Computed values

r2SCAN+rVV10 run on W(CO)6 on the dehydroxylated, siloxane-bridged α-quartz SiO2(0001) surface, coverage 0.70 × 10¹⁴ cm⁻², molecular state finished: E_def,surf = 0.00 eV, E_def(adsorbate) = 0.01 eV, interaction term of the adsorption energy, with adsorbate and surface in their deformed geometries = -0.38 eV, nonlocal dispersion component of E_ads = -0.28 eV